Calculated properties

Lu2RhNi (space group P4/mmm) by MS-PBEl (remark: doubtful) → D(E) averaged from about 0.2 eV below to about 0.2 eV above EF 0.472 states/eV per atom
NbCu5 (space group F-43m), fixed ZrCu5 cell by PBEsol → D(E) averaged from about 0.2 eV below to about 0.2 eV above EF 0.522 states/eV per atom, direction-averaged ωp 2.097 eV, ⟨ρλ⟩ (orientational average) 25.52 10⁻¹⁶ Ω m²
InGa3AsSb3 (space group R3m) by HSE12 → V/N 28.7 Å^3/atom
Al (space group P-62m) by r²SCAN (remark: doubtful: the k-mesh, or the interpolation on it, may be too coarse) → D(E) averaged from about 0.2 eV below to about 0.2 eV above EF 0.393 states/eV per atom
Hg4S3Te (space group Amm2) by optB86b-vdW → V/N 28.6 Å^3/atom
TiCoGe (space group P63/mmc) by PET-OMat-S (machine-learned potential) → lowest ω_opt(Γ) (< 0 if imaginary) -80.26 cm⁻¹
Cs2ZnSnCl6 (space group Fm-3m) by PET-MAD-S 1.6 (machine-learned potential) (remark: without LO-TO splitting) → ω_max(Γ) 270 cm⁻¹
Mg2Hg2RhNi (space group C2) by HISS → V/N 19.3 Å^3/atom
Cd2Al2Se5 (space group P-3m1) by SevenNet-l3i5+D3(BJ) (machine-learned potential) → polycrystalline shear modulus in the Voigt-Reuss-Hill approximation 17.18 GPa, aggregate Young's modulus Y (VRH) 45.05 GPa, elastic stiffness coefficient c11 75.66 GPa, elastic stiffness coefficient c12 38.10 GPa, elastic stiffness coefficient c13 22.50 GPa, elastic stiffness coefficient c33 52.02 GPa
SrAl2Te4 (space group I422), (001)-plane biaxial strain: -1.5% by r²SCAN → lattice constant a 8.275 angstrom, lattice constant c 6.759 angstrom, mass per unit volume 4.679 g/cm^3, nearest-neighbor distance averaged over all atoms 2.755 angstrom, minimum first-shell distance around Sr 3.498 angstrom, longest Sr–X distance (X = first-shell neighbor) 3.498 angstrom
LiCd2AlO4 (space group I-42m) by AM05 → V/N 13.2 Å^3/atom
Li2BaTiO4 (space group I-42m), +1.5% uniaxial strain along [001] by r²SCAN → ε(0) 11.2